Simulation summary

Compound & Space group & Theory & Shortest distance from O to its first shell of neighbours [Å] & Longest distance from O to its first shell of neighbours [Å] \\
\hline
lithium peroxide & C2/m & r2SCAN meta-GGA & 1.516 & 1.516 \\
Na2Hf2O5 & C2/m & r2SCAN meta-GGA & 1.875 & 2.617 \\